Crystal & Space group & Case & Functional & Remark & Relative energy vs. the Cm ordering with 29% heteroatomic pairs [meV/atom] \\
\hline
Sc2InGaO6 & P1 & P1 order with 50% unlike pairs & hybrid DFT (HSE06) & doubtful: it includes the strain energy of another functional's geometry & -4.929 \\